Simulation summary

At the LC-ωPBE-D3(BJ)/SMD//B3LYP-D4 level, the aqueous reaction HOCl + H16OSi10 (SMILES O[SiH]1[SiH]2[SiH2][SiH]3[SiH2][SiH]([SiH2]2)[SiH2][SiH]1[SiH2]3) → HCl + H16O2Si10 (SMILES O[Si]1(O)[SiH]2[SiH2][SiH]3[SiH2][SiH]([SiH2]2)[SiH2][SiH]1[SiH2]3) (1 molar in pure water, molecules treated as undissociated, explicit solvent omitted) (remark: checked against only a few measurements) shows a ΔG_rxn at 25 °C of -352.2 kJ/mol.
According to r2SCAN meta-GGA, an O atom (bonded to 2 Ga and 1 Zn; 3.84 Å from the defect) at interstitial H (charge +1; as a hydroxyl; nearest metals Ga at 2.4 Å, Zn at 2.5 Å, Ga at 3.0 Å, Ga at 3.1 Å and Ga at 3.2 Å) in amorphous GaZnO_x (Ga/Zn = 5/1) (remark: such values missed their lab check; a learned potential made the glass) has a ¹⁷O quadrupolar coupling constant C_Q of 5.21 MHz and a quadrupole asymmetry parameter η of 0.37.
At the r2SCAN meta-GGA level, the (11-21) face of Si3N4 (silicon nitride) in #176 (β-Si3N4-type structure, 13.8 Å slab, relaxed in the 1×1 cell, a corrugated cut whose sides interlock by 0.52 Å, with Si outermost on both sides, for the Si atom 0.67 Å below the outermost atom) (remark: a lower structure may be missing; may depend on the slab's thickness) shows a vertical shift from the bulk lattice site (positive towards the vacuum) of -1.30 Å, a magnitude of the lateral shift from the unrelaxed bulk position of 0.39 Å, a Bader effective charge Q of 2.99 e and a shortest Si-N interatomic distance of 1.687 Å.
At the PBEsol on r2SCAN+rVV10 geometries level, a shorted capacitor of wurtzite Al0.67Sc0.33N (0001) between Mo(110) electrodes (8 cation planes thick, ordered alloy with zigzag chains of the rarer cation, bcc Mo strained to fit the film, abrupt single-domain model, with Sc in place of all the outermost cations at its top interface, polarized toward the top interface) (remark: not checked against measurements) shows a Φn(top interface) − Φn(stoichiometric top interface) of 0.76 eV.
According to r2SCAN ΔSCF on HSE06 geometries, a Si atom (bonded to 4 O at 1.53 to 1.69 Å; 1.5 Å from the defect's centre; 8.0 Å into the amorphous SiO2 from the other interface) at an O dangling bond (backed by one Si) (charge -1; 7.5 Å into the amorphous SiO2 from the interface) in a stack of Si(001) with an overlayer of SiO2 (model 4) (remark: atoms' shifts narrowly missed their lab check; one small model of the interface; the frozen core made Si's shifts 12% too large in test molecules) has a Si 2p core-level shift (CLS) referenced to the same atom in the defect-free cell of -2.82 eV.
At the RPBE//rev-vdW-DF2 level, the formation of CH3O* and H* from CH3OH* on the Rh(111) slab with Cp preadsorbed at a surface density of 1.9 nm⁻² (in-plane cell area 1.57 nm²) (remark: any barrier to entering the layer is left out) shows a transition-state energy referenced to the vapor-phase reactant of 0.94 eV.
According to r2SCAN meta-GGA, a free-standing 1.19 nm thick (101) film of MoSi2 in I4/mmm (12 atomic layers, both faces Si-terminated and cut 0.99 Å above the next Mo layer, with 7.4 O atoms/nm² adsorbed in an ordered layer on the top face, 300 K, current along [010], by projection on atomic spheres) has a G_layer/G_total (ballistic, layer 6 from the top, Si) of 0.9 %, a G_layer/G_total (ballistic, layer 7 from the top, Si) of 0.6 %, a G_layer/G_total (ballistic, layer 8 from the top, Mo) of 15.8 %, a G_layer/G_total (ballistic, layer 9 from the top, Si) of 0.9 %, a G_layer/G_total (ballistic, layer 10 from the top, Si) of 0.8 % and a G_layer/G_total (ballistic, layer 11 from the top, Mo) of 22.6 %.
According to LAK on r2SCAN geometries, a Ga atom (neighbours O at 1.83, 1.83, 1.86 and 1.86 Å; nearest metal Ga at 3.05 Å; 4.16 Å from the defect) at an O vacancy with one H 3.2 Å away (charge 0; as H on metal; the missing O was bonded to 2 Ga and 1 Zn; the metals nearest to the vacant site are Ga at 1.6 Å, Zn at 1.7 Å, Zn at 2.6 Å, Ga at 3.1 Å and Ga at 3.2 Å) in amorphous GaZnO_x (Ga/Zn = 1/1) (remark: not checked against measurements; a learned potential made the glass; the isotropic part lacks core polarization; this form is never the stable one in HSE06) has a ⁶⁹Ga isotropic hyperfine coupling constant of 31.3 MHz, a ⁶⁹Ga hyperfine tensor eigenvalue closest to zero of 29.2 MHz, a principal value of A(⁶⁹Ga) with the second-largest magnitude of 29.6 MHz and a ⁶⁹Ga hyperfine tensor eigenvalue of greatest magnitude of 35.1 MHz.
According to r2SCAN+rVV10, polar orthorhombic (Pca21) Hf0.75Zr0.25O2 with Ti on 6.25% of the cation sites (stress-free, one quasi-random Hf23Zr7Ti2O64 cell, uniform polarization reversal with the polar and spacer layers swapping roles) (remark: this method missed its lab check; another path to the same state is lower; real films switch at far lower fields) has an intrinsic coercive field for forward switching, from the steepest slope of the energy path of 13.2 MV/cm and an intrinsic switching field from the maximum slope of the energy path, backward of 13.7 MV/cm.
According to HSE06-D3(BJ)//r2SCAN+rVV10, the reaction N-AlEt2* + NH2 → N-AlEt(CH2CH2)* + NH3 (hydrogen abstraction by a radical; following N-H* + AlEt3 → N-AlEt2* + C2H6; the grafted Al is bonded to one N and one NH2 of the surface) on (10-10)-oriented AlN functionalized with a single NH2 at every surface Al site and a single H at every surface N site (in-plane supercell area of 0.93 nm²) (remark: not checked against measurements) has a net energy change from isolated reactants to isolated products of -0.65 eV, a ΔE_rxn from separated reactants to products still adsorbed on the surface of -1.09 eV and an E_des of the gas-phase product of 0.44 eV.
According to r2SCAN meta-GGA, H diffusion in bulk bcc W (remark: this method missed its lab check) has a relative energy of substitutional H, referenced to the most stable H state there of 2.30 eV and an energy difference between interstitial H and the most stable state of H there of 0.00 eV.
At the ωB97M-V/SMD//B3LYP-D4 level, the second intermediate in the aqueous cleavage of the Si-F bond of Si(OH)3-F by water (6 further explicit waters, in pure water, associative path; at this point: adduct) shows a Wiberg bond order (WBO) of the silicon–fluorine bond to the leaving group of 0.43, a charge of the central Si in Knizia's intrinsic atomic orbital scheme of 1.91 e and an IAO-derived partial atomic charge on the F being displaced of -0.64 e.
At the RPBE on r2SCAN+rVV10 geometries level, a short-circuited Ir(111)/Hf0.5Zr0.5O2(111)/Ir(111) capacitor with the film in the ferroelectric Pca2_1 phase (6 cation planes thick, ordered alloy, fcc Ir strained to fit the film, abrupt single-domain model, polarization counted from cubic fluorite, with 1/2 O added and 1/2 H added for each outermost cation at its top interface, polarized away from the top interface) (remark: the same calculation in HSE06 missed its lab check) shows an electron SBH at the interface on the tail side of the polarization vector of 2.32 eV, a φBn at the interface where P points from the film into the electrode of 2.09 eV, a Φp (P pointing away from the interface) of 1.82 eV and a φBp at the interface where P points from the film into the electrode of 2.05 eV.
At the HSE06-D3(BJ)//r2SCAN+rVV10 level, the reaction Ge-O-H* + Ti(OMe)4 → Ge-O-Ti(OMe)3* + MeOH (next cycle's ligand exchange; following O-H* + GeCl4 → O-GeCl3* + HCl and then O-GeCl3* + H2O → O-GeCl2(OH)* + HCl and then O-GeCl2(OH)* + H2O → O-GeCl(OH)2* + HCl and then O-GeCl(OH)2* + H2O → O-Ge(OH)3* + HCl; the grafted Ge is bonded to one O of the surface) on low-cristobalite SiO2(101) carrying 4.9 single (Q³) SiOH groups per 100 Å² (in-plane supercell area of 1.63 nm²) shows an energy of the slab's lowest unoccupied state relative to the vacuum level after reaction and removal of any gas-phase product of -1.77 eV.
At the r2SCAN ΔSCF on r2SCAN+rVV10 geometries level, an N atom (in C9H17N2Zr; bonded to 2 C and Zr, and to Zr of the surface) of the adsorbed product of the step O-H* + ZrCp(NMe2)3 → O-Zr(C5H5)(NMe2)2* + HNMe2 on hydroxylated monoclinic ZrO2(001) surface (7.5 bridging OH/nm²) (adsorbate coverage of 0.93 per nm²) (remark: not checked against measurements; the product may have lower forms) shows a N 1s core-level binding-energy shift relative to N bonded to 2 C and Zr in gaseous ZrCp(NMe2)3, averaged over 3 such atoms of 0.03 eV, an initial-state part of the N 1s shift (relative to N bonded to 2 C and Zr in gaseous ZrCp(NMe2)3, a mean over 3 such atoms) of 1.01 eV and a final-state (screening) part of the N 1s shift (relative to N bonded to 2 C and Zr in gaseous ZrCp(NMe2)3, a mean over 3 such atoms) of -0.98 eV.
At the RPBE//rev-vdW-DF2 level, the reaction Ti(N(CH3)2)2Cl2* → Ti(CH3NCH2)(N(CH3)2)Cl2* + H* on Si/Ti-terminated C54-TiSi2(131) (axes a < b < c) (remark: the barrier may be too low, as DFT didn't follow the whole path; it probably has a faster way to split) shows an activation barrier relative to the adsorbed reactant of 1.02 eV and a transition-state energy referenced to the vapor-phase reactant of 0.11 eV.
At the HSE06+rVV10 on r2SCAN+rVV10 geometries level, one Mn atom on free-standing intact monolayer h-BN under 2% biaxial tension (remark: not checked against measurements) shows a through-sheet diffusion barrier from where the atom lands of 6.26 eV.
At the DFT (PBEsol) level, In at the Σ17 (530)[001] symmetric tilt boundary in bcc Mo (one segregated atom for every 0.87 nm² of boundary) (remark: only its sign in r2SCAN was checked against measurements) shows a free-surface minus interface segregation energy per solute atom (Rice-Wang, negative = embrittling), with the solute at its as-cleaved surface site of -1.33 eV.
According to r2SCAN meta-GGA, an O atom (bonded to 1 Ga and 2 Zn; 3.34 Å from the defect) at an O vacancy (charge 0; the missing O was bonded to 1 Ga and 2 Zn; nearest metals Zn at 1.3 Å, Ga at 1.6 Å, Zn at 1.7 Å, Zn at 3.4 Å and Ga at 3.5 Å) in amorphous GaZnO_x (Ga/Zn = 1/2) (remark: not checked against measurements; a learned potential made the glass; with the core hole its sign may differ) has an O 1s BE shift (initial state only) vs. mean O BE of the defect-free film of 0.02 eV and an initial-state contribution to the O 1s binding energy shift, referenced to the same atom with no defect present of -0.10 eV.
At the HSE06 ΔSCF on r2SCAN geometries level, an In atom (neighbours O at 2.06, 2.14, 2.16 and 2.18 Å; H at 1.88 Å; nearest metal In at 3.21 Å; 1.88 Å from the defect) at an O vacancy holding one H (charge +1; as H on metal; the missing O was bonded to 4 In; nearest metals In at 1.9 Å, In at 2.2 Å, In at 2.2 Å, In at 2.7 Å and In at 3.4 Å) in amorphous In2O3 (remark: not checked against measurements; a learned potential made the glass; without the cell's charged background, about 0.2 eV higher per unit of positive charge) shows a ΔBE(In 3d) relative to the In mean in the defect-free film of 0.30 eV.
At the PBEsol on HSE06 geometries level, Cu on Zn's site next to Sn on Zn's site in wurtzite ZnO in P63mc (charge +2, spin 1/2, about C1 symmetry, nucleus: Sn with 4 O at 1.95 to 1.96 Å, part of the defect, 3.49 Å from the atom with the most spin) (remark: rough, as it's sensitive to the k-mesh; the isotropic part lacks core polarization) shows a ¹¹⁹Sn isotropic hyperfine parameter of 49.8 MHz and an axial component b of the tin-119 hyperfine tensor (A∥ = A_iso + 2b) of -0.64 MHz.
According to PBEsol (partly with r2SCAN force constants) + T-matrix and Boltzmann transport, the Pb(Ga) defect in ZnInGaO4 (indium gallium zinc oxide) in #160 (ordered host, 1×10²⁰ defects per cm³ in charge state +1, excluding free-carrier scattering) (remark: the same calculation in r2SCAN missed its lab check on dopants that give free carriers; the real, disordered material conducts heat much less well) has an average mass-only phonon-defect scattering rate at 0.5 THz of 0.026 ns⁻¹, an average mass-only phonon-defect scattering rate at 1 THz of 0.49 ns⁻¹, an average mass-only phonon-defect scattering rate at 1.5 THz of 3.6 ns⁻¹, an average mass-only phonon-defect scattering rate at 2 THz of 14 ns⁻¹, an average mass-only phonon-defect scattering rate at 3 THz of 35 ns⁻¹ and an average mass-only phonon-defect scattering rate at 4 THz of 35 ns⁻¹.
At the r2SCAN meta-GGA level, TaN in P-6m2 (WC-type structure, in shear on (11-20) along [0001], other stresses relaxed) shows a τ_true(γ = 1.4%) of 3.51 GPa, a τ_true(γ = 3.5%) of 8.70 GPa, a τ_true(γ = 7%) of 16.9 GPa, a τ_true(γ = 10.5%) of 24.1 GPa and a τ_true(γ = 14%) of 30.0 GPa.
At the r2SCAN+rVV10 level, (001)-oriented polar orthorhombic Hf0.5Zr0.5O2 (space group Pca2_1) between short-circuited tantalum-terminated TaN(111) electrodes (8 cation planes thick, ordered alloy, rock-salt TaN strained to fit the film, abrupt single-domain model, polarization counted from cubic fluorite, with 1 O removed for each outermost cation at its top interface, polarized away from the top interface, at the interface that the polarization points toward) (remark: not checked against measurements) shows an areal density of O(film)–Ta(electrode) contacts of 10.1 per nm², a shortest O(film)–Ta(electrode) distance of 1.99 Å, a mean contact distance d(O_film–Ta_electrode) of 2.12 Å, an areal density of Zr(film)–Ta(electrode) contacts of 15.1 per nm², a shortest Zr(film)–Ta(electrode) distance of 2.90 Å and a mean contact distance d(Zr_film–Ta_electrode) of 3.32 Å.